We ran PET-OMat-S+D3(BJ) (machine-learned potential) on InGaSe2Te [Cm] and found that its shear modulus (Hill average) is 12.63 GPa, its Young's modulus (Hill average) is 32.82 GPa and its Poisson's ratio (Hill average) is 0.299.
We ran PET-OMat-S (machine-learned potential) on orthorhombic CsRb2MgCl5 [Immm, orthorhombic] and found that its shear modulus (Hill average) is 8.45 GPa, its Young's modulus (Hill average) is 21.78 GPa, its Poisson's ratio (Hill average) is 0.289, its longitudinal speed of sound in a polycrystal is 3.179 km/s, its transverse speed of sound in a polycrystal is 1.730 km/s and its elastic Debye temperature is 179.1 K.
When rhombohedral CdHg3S2Te2 [R3m, rhombohedral] is calculated with PET-MAD-S 1.6 (machine-learned potential), the shear modulus (Hill average) is 10.40 GPa, the Young's modulus (Hill average) is 28.86 GPa, the elastic constant C11 is 64.74 GPa, the elastic constant C12 is 32.40 GPa, the elastic constant C13 is 29.28 GPa and the elastic constant C33 is 74.23 GPa.
We ran PET-MAD-S 1.6 (machine-learned potential) on rhombohedral In3Ga2AsBi4 [R3m, rhombohedral] and found that its shear modulus (Hill average) is 20.85 GPa, its Young's modulus (Hill average) is 53.32 GPa, its elastic constant C11 is 71.82 GPa, its elastic constant C12 is 25.48 GPa, its elastic constant C13 is 22.32 GPa and its elastic constant C33 is 77.73 GPa.